DFT results

| crystal | space group | method | result |
|---|---|---|---|
| Mg₂Pd₈Zn | P4/mmm | r²SCAN | V/N 15.5 Å3/atom |
| Na3Y3HfS8 | R-3m | r²SCAN | shear modulus 29.9 GPa; elastic modulus (E) 73.1 GPa; ν 0.22; theoretical density 3.61 g/cc; B 41.3 GPa; universal elastic anisotropy index 0.80 |
| Y₄Ru₂Cu | R3̄m | r²SCAN | number of 4d electrons per yttrium atom in filled states 2.0; mean energy of the filled yttrium 4d states measured from the Fermi level -1.83 eV; number of 4d electrons per ruthenium atom in filled states 7.6; mean energy of the filled ruthenium 4d states measured from the Fermi level -1.69 eV; number of 3d electrons per copper atom in filled states 9.7; mean energy of the filled copper 3d states measured from the Fermi level -3.27 eV |
| Mg₈RhPd₂ | C2/m | r²SCAN | width of the photon-energy range with hyperbolic dispersion 0.00 eV; average interband ε₂ between 800 and 2500 nm 41 |